Calculated properties

At the transition-state theory on optB88-vdW//r2SCAN+rVV10 level, the reaction Mo(C6H6)* + H2 → Mo(H2)* + C6H6 (with the co-reactant's H-H bond parted) on amorphous Si3N4 with 4.3 NH2 and 4.3 NH per nm², carrying the product of Mo(C6H6)2 → Mo(C6H6)* + C6H6 (cell footprint 1.16 nm², gas pressure set to 10 Pa) (remark: not checked against measurements; a higher saddle may lie on the way; a lower path may exist; a structure isn't fully relaxed; includes a rearrangement of the surface; its edge-sharing tetrahedra may be unusually reactive; its electronic state is in doubt; one patch of a glass that a learned potential made; the adsorbed molecule has a nearly broken bond; the precursor's own reaction is doubtful; the products lie above the transition state; the saddle may be that of another motion; the slab has a lower form; with estimated vibrations) shows a common logarithm of the forward reaction rate coefficient (per second, from the adsorbed state) at 250 °C of -6.7.

According to transition-state theory on rev-vdW-DF2//r2SCAN+rVV10, the reaction O-H* + MoOF4 → O-MoF4(OH)* on hydroxylated monoclinic ZrO2(-111), with 4.5 bridging OH per nm² (1.33 nm² cell, gas at 10 Pa) (remark: this method missed its lab check on sticking probabilities; includes a rearrangement of the surface; other bonds change too; with estimated vibrations) has a common logarithm of the forward reaction rate coefficient (per second, from the adsorbed state) at 250 °C of -0.9.

At the transition-state theory on optB88-vdW//r2SCAN+rVV10 level, the reaction AlMe2(OiPr) → AlC4H10O* + CH3* (AlMe2(OiPr) = isopropoxodimethylaluminium) on bare W(110) (1.13 nm² cell, gas at 10 Pa) (remark: r2SCAN+rVV10 missed its lab check on sticking probabilities; an unconfirmed saddle; with estimated vibrations) shows a common logarithm of the forward reaction rate coefficient (per second, from the adsorbed state) at 250 °C of 12.8, a log10 of the back-reaction rate constant in s⁻¹ at 250 °C of 9.8 and a base-10 logarithm of the per-site forward rate in s⁻¹ at 250 °C, assuming no reverse reaction of 4.3.

At the transition-state theory on optB88-vdW//r2SCAN+rVV10 level, the reaction Si(nBu)(OH)3 → Si(nBu)(OH)2* + OH* (Si(nBu)(OH)3 = butyltrihydroxysilane) on clean (0001) facet of Ru (cell footprint 1.01 nm², gas pressure set to 10 Pa) (remark: r2SCAN+rVV10 missed its lab check on sticking probabilities) shows a common logarithm of the forward reaction rate coefficient (per second, from the adsorbed state) at 250 °C of 8.2.

At the transition-state theory on optB88-vdW//r2SCAN+rVV10 level, the reaction [C4H10O3Si]H* + MoCl5 → [C4H10O3Si]MoCl4* + HCl at a full inhibitor layer of butyltrihydroxysilane (bound by Si(nBu)(OH)3 + OH* → SiC4H11O3* + H2O; 3.6 per nm²), less one molecule per cell, on OH-terminated amorphous Al2O3 (7.2 OH nm⁻²) (cell footprint 1.11 nm², gas pressure set to 10 Pa) (remark: not checked against measurements; one patch of a glass that a learned potential made; the reference layer relaxed to a lower form; the slab has a lower form; with estimated vibrations) shows a common logarithm of the forward reaction rate coefficient (per second, from the adsorbed state) at 400 °C of 6.5.

According to transition-state theory on rev-vdW-DF2//r2SCAN+rVV10, the reaction [C4H9S]* + Mo(PhEt)2 → [C4H9S]Mo(PhEt)* + PhEt (Mo(PhEt)2 = bis(ethylbenzene)molybdenum) at a full inhibitor layer of butanethiol (bound by BuSH → C4H9S* + ½ H2; 5.6 per nm²) on bare TiN(100) surface (cell footprint 1.78 nm², gas pressure set to 10 Pa) (remark: not checked against measurements; from a constrained structure, not a true saddle; its electronic state is in doubt; the reference layer relaxed to a lower form; with estimated vibrations) has a common logarithm of the forward reaction rate coefficient (per second, from the adsorbed state) at 250 °C of -48.8.

At the transition-state theory on optB88-vdW//r2SCAN+rVV10 level, the reaction [C2H3O2]* + MoO2Cl2 → Cl* + [C2H3O2]MoO2Cl at a full inhibitor layer of acetic acid (bound by AcOH + OH* → C2H3O2* + H2O; 3.4 per nm²) on OH-terminated amorphous SiO2 (4.1 OH nm⁻²) (cell footprint 1.45 nm², gas pressure set to 10 Pa) (remark: not checked against measurements; a higher saddle may lie on the way; an unconfirmed saddle; one patch of a glass that a learned potential made; the slab has a lower form; with estimated vibrations) shows a common logarithm of the forward reaction rate coefficient (per second, from the adsorbed state) at 400 °C of 1.3.

According to transition-state theory on rev-vdW-DF2//r2SCAN+rVV10, the reaction SiMe3(OMe) → SiMe3* + OMe* (SiMe3(OMe) = methoxytrimethylsilane) on clean (111) facet of Cu (cell footprint 0.88 nm², gas pressure set to 10 Pa) (remark: this method missed its lab check on sticking probabilities; with estimated vibrations) has a common logarithm of the forward reaction rate coefficient (per second, from the adsorbed state) at 250 °C of -1.8.

At the transition-state theory on ωB97M-V//r2SCAN+rVV10 level, the reaction Ge-H* + SiH3Me → Ge-SiH2Me* + H2 (SiH3Me = methylsilane) on Si0.5Ge0.5(100)(2×1) at 1 ML H coverage (one H on each dimer atom) (cell footprint 1.22 nm², gas pressure set to 10 Pa) (remark: r2SCAN+rVV10 missed its lab check on sticking probabilities; one random arrangement of the alloy) shows a common logarithm of the forward reaction rate coefficient (per second, from the adsorbed state) at 250 °C of -9.5.

According to transition-state theory on HSE06-D3(BJ)//r2SCAN+rVV10, the reaction PCl3 → PCl2* + Cl* on Ge(100) (2×1) reconstructed surface with every dimer atom capped by one H (cell footprint 1.28 nm², gas pressure set to 10 Pa) (remark: r2SCAN+rVV10 missed its lab check on sticking probabilities; a lower path may exist; a structure isn't fully relaxed; other bonds change too; the saddle may be that of another motion; with estimated vibrations) has a common logarithm of the forward reaction rate coefficient (per second, from the adsorbed state) at 250 °C of -9.9.

According to transition-state theory on HSE06-D3(BJ)//r2SCAN+rVV10, the reaction SiMe2(NMe2)2 → SiMe2(NMe2)* + NMe2* (SiMe2(NMe2)2 = bis(dimethylamino)dimethylsilane) on OH-terminated amorphous HfO2 (6.7 OH nm⁻²) (cell footprint 1.19 nm², gas pressure set to 10 Pa) (remark: r2SCAN+rVV10 missed its lab check on sticking probabilities; one patch of a glass that a learned potential made; with estimated vibrations) has a common logarithm of the forward reaction rate coefficient (per second, from the adsorbed state) at 250 °C of -2.6.

According to transition-state theory on optB88-vdW//r2SCAN+rVV10, the reaction FC6H4NH2 → C6H5FN* + H* (by C-H scission) on clean (110) facet of Mo (cell footprint 1.12 nm², gas pressure set to 10 Pa) (remark: r2SCAN+rVV10 missed its lab check on sticking probabilities; with estimated vibrations) has a common logarithm of the forward reaction rate coefficient (per second, from the adsorbed state) at 250 °C of 6.0.